crystal; symmetry; case; functional; remark; net magnetic moment μ [μ_B/atom]
diiron boride; I4/mcm; (101) surface plane, 4.7-Å-thick slab; DFT-LDA; -; 1.2
Cr1 Se4 Ta3 Te4; -; 2D form; PW91; not the ground state; 0.2
hafnium tantalum chromium nitride HfTaCrN3; Imm2; -; AM05; -; 0.3
dicobalt carbide; Pnnm; (100) surface plane, 6.5-Å-thick slab; DFT-LDA; -; 0.3
TaMo; -; (100) film, about 10 Å thick, with W for the outermost Ta; GGA-PBE; doubtful; 0.2
TiCrN2; P4/mmm; (110) surface, 8.4 Å film; GGA-PBE; -; 0.7
L12-ordered Fe3Pt; -; (111) surface plane, 8.6-Å-thick slab; r2SCAN meta-GGA; -; 2.4
CoCuAl2; P4/mmm; (110) surface, 10.2 Å film; GGA-PBEsol; -; 0.1
Mn-Fe-Co compound MnFe2Co; P4mm; (110) surface plane, 4.0-Å-thick slab; GGA-PBEsol; -; 2.8
Co-Ag compound CoAg; P-6m2; (11-20) surface plane, 4.1-Å-thick slab; RPBE; -; 0.9
Ba1 Mn1 O6 Sr1 Zr1; Pmmm; -; GGA-PBE; not the ground state; 0.3
cobalt zinc fluoride Co3ZnF8; P2/m; -; r2SCAN meta-GGA; -; 0.8